- Li3Tl2Br5 (C2/m), (010) surface, d_slab = 8.3 Å: r2SCAN+SOC (remark: doubtful: it includes the strain energy of another functional's geometry) surface energy 0.2 J/m2
- In3AlP2As2 (P3m1), neutral interstitial Al, 32-atom simulation cell: sX-LDA (remark: doubtful) net spin moment of the cell 0.000 μB, largest spin moment on one atom 0.000 μB